reaction intermediate for cleavage of the Al–N bond in Al(OH)₂(H₂O)-NHAl(OH)₂(H₂O) (AlN cluster model) by H₂SO₄ in aqueous solution, 3 further explicit waters, etchant at 1 mol/L, its parts already together, a path on which the metal first binds the new group; at this point: with the bond whole and a new group other than water on the metal / B3LYP-D4/C-PCM / r(Al–N_leaving) 1.973 Å
interstitial H near the interface of monoclinic HfO2(001) on amorphous SiO2, 1.5 Å into the amorphous SiO2 from interface 1, bonded to 1 O at charge +1, bonded to 1 Si at charge -1, Fermi level at the VBM of monoclinic HfO2, against H2 molecules / HISS (remark: one site in one model; the H stays a proton, with its electrons on the stack's own atoms; not checked against measurements) / formation energy (q = 0) 1.83 eV